Computed values

With HSE06, we obtain for Hf-site In near the a-HfO2/a-InGa3Zn2O8 interface (interface 1, depth 1.8 Å into a-HfO2, 6 oxygen neighbors) (remark: one site in one model; involves a charge at which the stack's own anions bond to each other; this method missed its lab check) a transition level above valence band of amorphous InGa3Zn2O8 (+1/-1) of 1.78 eV, a transition level below conduction band of amorphous InGa3Zn2O8 (+1/-1) of 1.08 eV, a transition level above valence band of amorphous HfO2 (+1/-1) of 1.23 eV and a transition level below conduction band of amorphous HfO2 (+1/-1) of 4.32 eV.